crystal, space group, theory, remark, result
Al3Tl2P3S3, Pm, TASK, doubtful, reciprocal of the direction-averaged inverse hole effective mass 1.632 m0
Hf3SeS5, R3, rev-vdW-DF2, -, reciprocal of the direction-averaged inverse hole effective mass 0.729 m0
NaAlHf₂O₆, R3, r2SCAN meta-GGA, doubtful, reciprocal of the direction-averaged inverse hole effective mass 3.282 m0
Ga5As3Se3, Pmm2, HLE17, -, reciprocal of the direction-averaged inverse hole effective mass 0.894 m0
Li2ZnSiSe2S2, C2, r2SCAN meta-GGA, -, reciprocal of the direction-averaged inverse hole effective mass 0.948 m0; polycrystalline shear modulus in the Voigt-Reuss-Hill approximation 21.33 GPa; isotropic Young's modulus in the Voigt–Reuss–Hill (VRH) scheme 55.04 GPa; Poisson's ratio (Voigt–Reuss–Hill average) 0.290; longitudinal wave velocity of the polycrystalline aggregate 4.704 km/s
RbAlC2O6, R-3, mBEEF, doubtful, reciprocal of the direction-averaged inverse hole effective mass 4.950 m0
HfZrGe₂O₈, I-4, DFT (PBEsol), doubtful, reciprocal of the direction-averaged inverse hole effective mass 1.414 m0
KLiTe, P-6m2, DFT (PBEsol), doubtful, reciprocal of the direction-averaged inverse hole effective mass 0.727 m0
CdZn₄Se₄Te, Imm2, DFT (PBEsol), doubtful, reciprocal of the direction-averaged inverse hole effective mass 0.531 m0
BaPb₂SnTe₄, P2/m, r2SCAN meta-GGA, doubtful, reciprocal of the direction-averaged inverse hole effective mass 0.130 m0
Ga₅PSb₄, I-4, LMBJ, -, reciprocal of the direction-averaged inverse hole effective mass 0.150 m0
BeInAlSeS3, P1, HSE06 hybrid DFT, doubtful, reciprocal of the direction-averaged inverse hole effective mass 0.683 m0
HgMg4S5, I-4m2, r2SCAN+D4, -, reciprocal of the direction-averaged inverse hole effective mass 0.869 m0
AlGaSe₃, Cc, WC, -, reciprocal of the direction-averaged inverse hole effective mass 0.454 m0
LaLuV₂O₈, I-4m2, DFT (PBEsol), doubtful, reciprocal of the direction-averaged inverse hole effective mass 1.568 m0
SnPb₄S₂Te₃, Cm, DFT (PBEsol), doubtful: the gap is so narrow that the bands may be inverted, reciprocal of the direction-averaged inverse hole effective mass 0.110 m0
Na2CdSiSeTe3, Cm, HSE06 hybrid DFT, doubtful, reciprocal of the direction-averaged inverse hole effective mass 0.703 m0
Y3Sc2Ga2N7, R-3m, EV93, -, reciprocal of the direction-averaged inverse hole effective mass 0.618 m0
ZnInGaSe3Te, P1, SOGGA, -, reciprocal of the direction-averaged inverse hole effective mass 0.253 m0
Bi₄S₄I₃Cl, Cm, r2SCAN+D3(BJ), doubtful, reciprocal of the direction-averaged inverse hole effective mass 1.257 m0
BaTeI, Immm, r2SCAN meta-GGA, doubtful, reciprocal of the direction-averaged inverse hole effective mass 1.333 m0
Li₂BeSi, F-43m, SCAN, -, reciprocal of the direction-averaged inverse hole effective mass 0.125 m0
FrK2F3, P-3m1, LAK, doubtful, reciprocal of the direction-averaged inverse hole effective mass 3.959 m0
Bi₂SO₆, C2/c, AK13, -, reciprocal of the direction-averaged inverse hole effective mass 1.563 m0
Pb₃SnTe₄, R-3m, DFT-LDA, doubtful, reciprocal of the direction-averaged inverse hole effective mass 0.082 m0
Mg₂Si₂PSb₃, C2, r2SCAN+rVV10, -, reciprocal of the direction-averaged inverse hole effective mass 0.235 m0
PbSiS₂Se₂, C2, WC, -, reciprocal of the direction-averaged inverse hole effective mass 0.545 m0
GaB₂NP₂, P3m1, DFT-LDA, -, reciprocal of the direction-averaged inverse hole effective mass 0.379 m0
Ca₂OTe, I-42d, r2SCAN+D3(BJ), -, reciprocal of the direction-averaged inverse hole effective mass 1.883 m0
Ca₂PCl, R-3m, DFT-LDA, -, reciprocal of the direction-averaged inverse hole effective mass 0.651 m0; polycrystalline shear modulus in the Voigt-Reuss-Hill approximation 27.36 GPa; isotropic Young's modulus in the Voigt–Reuss–Hill (VRH) scheme 67.98 GPa; elastic constant C11 89.40 GPa; elastic constant C12 27.78 GPa
C₂INO, P-1, DFT-LDA, doubtful, reciprocal of the direction-averaged inverse hole effective mass 1.740 m0
LiAlSe2, I4/mcm, r2SCAN meta-GGA, -, reciprocal of the direction-averaged inverse hole effective mass 0.728 m0